formula  symmetry  functional  result
scandium orthovanadate  Cmcm, No. 63  PET-MAD-S 1.6+D3(BJ) (machine-learned potential)  lowest zone-centre optic mode frequency (negative when imaginary) 134.7 cm^-1
BaAuSi$_3$  I4mm, No. 107  DFT-r2SCAN  ρ(300 K) 18.9 μΩ·cm